DFT results

Zn2SnSiSb4 (I-4) was studied in HSE06, where its computed minimum direct band gap equals 0.869 eV.

Li<sub>2</sub>SiTe<sub>3</sub> (Imm2, orthorhombic) (on the lattice of Li2GeTe3) was studied in HSE06, where its computed minimum direct band gap equals 0.885 eV.

Within HSEsol, GeSi<sub>5</sub> (P3m1, trigonal) (on the lattice of SnSi5) is found to have a computed minimum direct band gap of 1.223 eV.

Measurements on unstrained Hf3N4 (cubic Th3P4 type, I-43d) find a band gap of 1.8 eV (nearly direct; spectroscopy combined with theory, soft X-ray spectroscopy). Within HISS, cubic Hf<sub>3</sub>N<sub>4</sub> (I-43d, cubic) (-2.4% uniaxial strain along [111]) is found to have a computed minimum direct band gap of 2.436 eV, a harmonic mean of the directional hole effective masses of 0.524 m0, an energy difference ΔE with respect to the unstrained lattice of 6.443 meV per atom and a uniaxial stress σ (positive in tension) of -8.171 GPa.

KAg<sub>2</sub>AsCl<sub>6</sub> (R3, rhombohedral) (on the lattice of KAg2SbCl6) was studied in M06-HF, where its computed minimum direct band gap equals 9.175 eV.

Within revM11, Pb<sub>2</sub>CaB<sub>6</sub>O<sub>12</sub> (R-3, rhombohedral) (-2.25% biaxial strain in the (0001) plane) is found to have a computed minimum direct band gap of 10.69 eV.

C<sub>7</sub>H<sub>10</sub>O<sub>5</sub> (P1, triclinic) was studied in B3LYP, where its computed minimum direct band gap equals 6.957 eV.

Sb<sub>2</sub>Se<sub>2</sub>Te (R-3m, rhombohedral) (at 2 GPa) was studied in HSE06+D3, where its computed minimum direct band gap equals 0.585 eV.

La<sub>2</sub>YIn<sub>3</sub>Te<sub>6</sub> (C2/m, monoclinic) was studied in HSE06, where its computed minimum direct band gap equals 1.347 eV and its harmonic mean of the directional hole effective masses equals 0.183 m0.

CaCuO<sub>2</sub> (Cmmm, orthorhombic) (+1.5% biaxial strain in the (010) plane) was studied in HISS (remark: doubtful), where its computed minimum direct band gap equals 0.480 eV.

Rb<sub>2</sub>GeBr<sub>2</sub>I<sub>2</sub> (I4/mmm, tetragonal) was studied in HSEsol, where its computed minimum direct band gap equals 1.640 eV and its harmonic mean of the directional hole effective masses equals 0.179 m0.

Within HSE06+D3(BJ), C<sub>5</sub>H<sub>5</sub>NO<sub>3</sub>S (P2<sub>1</sub>/c, monoclinic) is found to have a computed minimum direct band gap of 4.349 eV.